Simulation summary

TiTaGe<sub>2</sub>Si<sub>2</sub> (C2, No. 5); DFT (PBE); electronic DOS in a window of about ±0.4 eV centered on the Fermi energy: 0.307 states/eV per atom
zinc blende TiC(110) surface (F-43m, No. 216), slab thickness = 11.6 Å; DFT (PBE); electron affinity (EA): 3.0 eV
TeSe<sub>2</sub> (C2, No. 5); PET-OMat-S+D3(BJ) (machine-learned potential); mixing energy relative to Se and Te in the P3121 structure: -29.26 meV/atom
ordered In<sub>0.5</sub>Ga<sub>0.5</sub>S (P6<sub>3</sub>mc, No. 186); SevenNet-0+D3(BJ) (machine-learned potential); VRH shear modulus G: 14.21 GPa; Hill-averaged Young's modulus: 37.33 GPa; elastic constant C<sub>11</sub>: 82.79 GPa; elastic constant C<sub>12</sub>: 37.15 GPa; elastic constant C<sub>13</sub>: 10.24 GPa; elastic constant C<sub>33</sub>: 44.96 GPa
Pd<sub>3</sub>AuSn<sub>2</sub> (P-3m1, No. 164), neutral missing palladium atom (14-fold site), pure-element reservoirs, 36-atom supercell; PET-OMat-S (machine-learned potential); formation energy E<sub>f</sub>: 0.7 eV
BiSb<sub>5</sub>Se<sub>9</sub>, two-dimensional crystal; DFT (PBEsol); electron affinity (EA): 4.9 eV
W<sub>2</sub>Ni(101) surface (I4/mmm, No. 139), slab thickness = 8.9 Å; DFT (PBE); WF: 3.9 eV
CaZnCd<sub>2</sub>O<sub>4</sub> (P-42m, No. 111); DFT (PBE); enthalpy of formation: -1.5 eV atom⁻¹
ordered WSe<sub>1.25</sub>Te<sub>0.75</sub> (Pm, No. 6), neutral missing tellurium atom (site 2 of 3), supercell of 24 atoms; rev-vdW-DF2; average outward movement of the atoms coordinating the defect site: -0.116 Å; largest displacement magnitude among host-lattice atoms: 0.139 Å
Tl<sub>3</sub>Ag (Fm-3m, No. 225); DFT (PBEsol) (remark: doubtful); electronic DOS in a window of about ±0.4 eV centered on the Fermi energy: 0.426 states/eV per atom
ordered In<sub>0.5</sub>Ga<sub>0.5</sub>N (I-42d, No. 122); r2SCAN meta-GGA; cell parameter a: 4.782 Å; c-axis length: 9.387 Å
Zr<sub>2</sub>Sn<sub>2</sub>S<sub>5</sub>Se<sub>3</sub> (Cm, No. 8), substitutional chlorine on the sulfur site (site 2 of 3), 1 out of 10; optB86b-vdW (remark: doubtful: it includes the strain energy of another functional's geometry); ΔE<sub>sub</sub>: -1.0 eV